Calculated properties

We ran DD-RSH-CAM on the point defect Ir_{Y} in C-type Y₂O₃ (Wyckoff 8a site, 6-fold coordinated by O, mean neighbour distance 2.28 Å) and found that its luminescence band width at 300 K for capture of an electron by the defect with charge +1 is 0.69 eV.

When the point defect Ni_{Be} in bromellite (BeO) is calculated with DD-RSH-CAM (remark: this method missed its lab check on levels), the luminescence band width at 300 K for capture of a hole by the defect with charge -1 is 0.84 eV.

We ran DD-RSH-CAM on Ti on C's site in 4H-SiC (space group P63mc) (on the 2b site with 4 Si neighbours at a mean 1.88 Å) (remark: this method missed its lab check on levels) and found that its luminescence band width at 300 K for capture of a hole by the defect with charge +1 is 0.40 eV.

We ran DD-RSH-CAM on the point defect C_{N} in hexagonal GaN (remark: this method missed its lab check on levels) and found that its luminescence band width at 300 K for capture of an electron by the defect with charge 0 is 0.51 eV.